DFT (r2SCAN) predicts that MgCu2O4 in R-3m has a density of 5.18 g/cm³ and a cohesive energy of 4.10 eV/atom.

DFT (r2SCAN) gives Sn5GaBa3H in P3m1 a density of 5.71 g/cm³, an energy above competing phases of 8 meV/atom and a states at Fermi level of 0.04 per eV per atom.